iridium (Ir), +1.6% biaxial strain in the (111) plane; optB86b-vdW; (ρλ)_ab: 3.717 10⁻¹⁶ Ω m²; ρλ along the c-axis: 3.916 10⁻¹⁶ Ω m²; E_strained − E_unstrained: 16.94 meV per atom; ⟨σ_∥⟩ (tension positive): 11.41 GPa
Zr2Zn (#139); GGA-PBEsol; (ρλ)_ab: 8.643 10⁻¹⁶ Ω m²; ρλ along the c-axis: 11.70 10⁻¹⁶ Ω m²
CdB (R-3m); GGA-PBEsol; (ρλ)_ab: 8.277 10⁻¹⁶ Ω m²; ρλ along the c-axis: 11.16 10⁻¹⁶ Ω m²
PdAgO2 (R-3m); r²SCAN; (ρλ)_ab: 10.97 10⁻¹⁶ Ω m²; ρλ along the c-axis: 14.72 10⁻¹⁶ Ω m²
CaRuRhAs2 (#119); GGA-PBEsol; (ρλ)_ab: 23.38 10⁻¹⁶ Ω m²; ρλ along the c-axis: 13.42 10⁻¹⁶ Ω m²; ν (Hill average): 0.286; longitudinal wave speed c_L in a polycrystal: 4.772 km s⁻¹; transverse acoustic velocity v_T in polycrystalline form: 2.614 km s⁻¹; Debye characteristic temperature from elastic data: 333.4 K
V3Al (#123); r²SCAN; (ρλ)_ab: 9.914 10⁻¹⁶ Ω m²; ρλ along the c-axis: 25.36 10⁻¹⁶ Ω m²
Hf2PdAu3 (#99); GGA-PBEsol; (ρλ)_ab: 16.54 10⁻¹⁶ Ω m²; ρλ along the c-axis: 141.3 10⁻¹⁶ Ω m²; ν (Hill average): 0.331
SbCu (#194); r²SCAN; (ρλ)_ab: 9.018 10⁻¹⁶ Ω m²; ρλ along the c-axis: 7.742 10⁻¹⁶ Ω m²
BaCa (P63/mmc); GGA-PBEsol; (ρλ)_ab: 31.04 10⁻¹⁶ Ω m²; ρλ along the c-axis: 24.79 10⁻¹⁶ Ω m²
BaLaAg2Zn2 (P-3m1); GGA-PBEsol; (ρλ)_ab: 12.40 10⁻¹⁶ Ω m²; ρλ along the c-axis: 37.62 10⁻¹⁶ Ω m²; ν (Hill average): 0.360; longitudinal wave speed c_L in a polycrystal: 3.085 km s⁻¹; transverse acoustic velocity v_T in polycrystalline form: 1.441 km s⁻¹; Debye characteristic temperature from elastic data: 164.9 K
Au2AgGa (P4/mmm), on the lattice of Pd2AgGa; GGA-PBEsol; (ρλ)_ab: 7.864 10⁻¹⁶ Ω m²; ρλ along the c-axis: 9.249 10⁻¹⁶ Ω m²
Ti2ZnAl (#123); r²SCAN; (ρλ)_ab: 8.687 10⁻¹⁶ Ω m²; ρλ along the c-axis: 17.32 10⁻¹⁶ Ω m²
TaRu (#129), on the lattice of VRu; r²SCAN; (ρλ)_ab: 7.304 10⁻¹⁶ Ω m²; ρλ along the c-axis: 13.06 10⁻¹⁶ Ω m²
Zr3Si (#139); GGA-PBEsol; (ρλ)_ab: 9.989 10⁻¹⁶ Ω m²; ρλ along the c-axis: 14.10 10⁻¹⁶ Ω m²
Ti2AgNiAl2 (#187); GGA-PBEsol; (ρλ)_ab: 31.68 10⁻¹⁶ Ω m²; ρλ along the c-axis: 4.202 10⁻¹⁶ Ω m²; ν (Hill average): 0.314; longitudinal wave speed c_L in a polycrystal: 5.960 km s⁻¹; transverse acoustic velocity v_T in polycrystalline form: 3.103 km s⁻¹; Debye characteristic temperature from elastic data: 420.5 K
Lu2Ga (I4/mmm), on the lattice of Y2Ga; r²SCAN; (ρλ)_ab: 15.01 10⁻¹⁶ Ω m²; ρλ along the c-axis: 38.78 10⁻¹⁶ Ω m²
NiAs-type SnCu; r²SCAN; (ρλ)_ab: 8.614 10⁻¹⁶ Ω m²; ρλ along the c-axis: 10.17 10⁻¹⁶ Ω m²
Pt3Cd (#187); r²SCAN; (ρλ)_ab: 5.599 10⁻¹⁶ Ω m²; ρλ along the c-axis: 11.02 10⁻¹⁶ Ω m²
TiTa2 (I4/mmm), on the lattice of TiV2; N12; (ρλ)_ab: 3.357 10⁻¹⁶ Ω m²; ρλ along the c-axis: 4.187 10⁻¹⁶ Ω m²
LaPdP (#187); r²SCAN; (ρλ)_ab: 45.87 10⁻¹⁶ Ω m²; ρλ along the c-axis: 42.09 10⁻¹⁶ Ω m²
RhCu2 (#164); GGA-PBEsol; (ρλ)_ab: 6.830 10⁻¹⁶ Ω m²; ρλ along the c-axis: 7.844 10⁻¹⁶ Ω m²
copper (Cu), -1% uniaxial strain along [001]; r²SCAN; (ρλ)_ab: 6.540 10⁻¹⁶ Ω m²; ρλ along the c-axis: 6.570 10⁻¹⁶ Ω m²; E_strained − E_unstrained: 0.089 meV per atom; uniaxial stress σ (positive in tension): -0.446 GPa
Pd (Fm-3m), -0.8% uniaxial strain along [111]; r²SCAN; (ρλ)_ab: 4.620 10⁻¹⁶ Ω m²; ρλ along the c-axis: 4.187 10⁻¹⁶ Ω m²; E_strained − E_unstrained: 0.452 meV per atom; uniaxial stress σ (positive in tension): -1.367 GPa
AuSn2Sb (#160); r²SCAN; (ρλ)_ab: 15.83 10⁻¹⁶ Ω m²; ρλ along the c-axis: 6.804 10⁻¹⁶ Ω m²
Hf2TiC2 (#166); GGA-PBEsol; (ρλ)_ab: 15.54 10⁻¹⁶ Ω m²; ρλ along the c-axis: 28.95 10⁻¹⁶ Ω m²; ν (Hill average): 0.266; longitudinal wave speed c_L in a polycrystal: 5.266 km s⁻¹; transverse acoustic velocity v_T in polycrystalline form: 2.973 km s⁻¹; Debye characteristic temperature from elastic data: 412.7 K
PdCu (#166), on the lattice of PdAg; r²SCAN; (ρλ)_ab: 8.026 10⁻¹⁶ Ω m²; ρλ along the c-axis: 12.59 10⁻¹⁶ Ω m²
RuIr (#187); r²SCAN; (ρλ)_ab: 5.096 10⁻¹⁶ Ω m²; ρλ along the c-axis: 4.782 10⁻¹⁶ Ω m²
W2Cu (#164); r²SCAN; (ρλ)_ab: 11.74 10⁻¹⁶ Ω m²; ρλ along the c-axis: 7.150 10⁻¹⁶ Ω m²
MoAgNi2 (#119); r²SCAN; (ρλ)_ab: 9.449 10⁻¹⁶ Ω m²; ρλ along the c-axis: 29.31 10⁻¹⁶ Ω m²
Ti2GeC (R-3m); GGA-PBEsol; (ρλ)_ab: 11.21 10⁻¹⁶ Ω m²; ρλ along the c-axis: 14.94 10⁻¹⁶ Ω m²
LaScGa2 (P4/mmm); WC; (ρλ)_ab: 15.14 10⁻¹⁶ Ω m²; ρλ along the c-axis: 25.96 10⁻¹⁶ Ω m²
SrYAg2 (#123); GGA-PBEsol; (ρλ)_ab: 11.08 10⁻¹⁶ Ω m²; ρλ along the c-axis: 13.28 10⁻¹⁶ Ω m²; ν (Hill average): 0.294; longitudinal wave speed c_L in a polycrystal: 3.501 km s⁻¹; transverse acoustic velocity v_T in polycrystalline form: 1.891 km s⁻¹; Debye characteristic temperature from elastic data: 213.3 K